| Formula | Space group | Case | Method | Remark | Theoretical E_gap [eV] |
|---|---|---|---|---|---|
| KWSbO6 | Cmc21, no. 36 | - | DFT-r2SCAN | - | 2.74 |
| SrSnS2 | P21/c, no. 14 | - | DFT-HSE06 | - | 1.85 |
| SmCd3 | Pm-3m, no. 221 | - | DFT-r2SCAN | 4f levels left out | 0.00 |
| K2Mn2OS2 | I4/mmm, no. 139 | - | DFT-HSE06 | - | 2.71 |
| Pb7Th3Si6O25 | P3 | start: r²SCAN | GW (G0W0@r2SCAN) | - | 4.52 |
| Zr2AgH2 | I4/mmm | - | r2SCAN+D3 | - | 0.00 |
| Na2PtBi | P63/mmc, no. 194 | - | DFT-r2SCAN | - | 0.00 |
| Zn4InP | F-43m, no. 216 | - | DFT-HSE06 | - | 2.54 |